Calculated properties

r2SCAN+rVV10 with HSE06 band edges run on monoclinic As2Se2Te (space group C2/m, No. 12), v_Te defect (remark: further charges may be stable; From another starting structure this defect rearranged the whole cell, so a lower form exists, its energies are upper limits, and its levels may be wrong. But that is only a suspicion, since that run was in the first supercell, whose crystal had moved, and may have been on another site) finished: transition level ε(2+/0) measured from the VBM = 0.44 eV, transition level ε(2+/0) measured down from the CBM = 0.56 eV
r2SCAN+U with HSE06's shift run on non-crystalline silicon lanthanum oxynitride (Si0.95La0.05O0.297N1.118) (remark: a learned potential made the glass) finished: calculated optical band gap (Tauc) = 4.731 eV, refractive index at 633 nm = 1.978
r2SCAN with spin–orbit coupling run on monoclinic CaF5Fe (space group P21/c, No. 14) finished: orbital moment per Fe atom for M ∥ [1 0 0.17] = 0.011 Bohr magnetons, m_orb(Fe) for M ∥ b = 0.011 Bohr magnetons
r2SCAN+U run on orthorhombic H2KO6P2V (space group Cmc21, No. 36) finished: rms vibrational amplitude of potassium along a single axis at T = 0 K = 0.065 angstrom, rms vibrational amplitude of vanadium along a single axis at T = 0 K = 0.041 angstrom, rms vibrational amplitude of hydrogen along a single axis at T = 0 K = 0.128 angstrom, rms vibrational amplitude of phosphorus along a single axis at T = 0 K = 0.043 angstrom, rms vibrational amplitude of oxygen along a single axis at T = 0 K = 0.065 angstrom
r2SCAN+rVV10 run on tetragonal NbAs(001) on hexagonal BN(0001) (remark: this method failed a lab check: work of separation) finished: ideal work of separation (W_sep) = 0.37 J/m²
r2SCAN with HSE06 band edges run on tetragonal O25Ta9V (space group I-4, No. 82), Mo_V defect, under the most favorable growth conditions for the defect (remark: further charges may be stable) finished: formation energy in the +1 charge state with the Fermi level at the valence band maximum = -3.17 eV
HSE06 run on MgAlF6 (space group Fm-3m) finished: calculated Eg = 0.44 eV
GW (G0W0@HSE06) run on trigonal CuLaP2Zn (space group P3m1, No. 156) finished: calculated Eg = 0.59 eV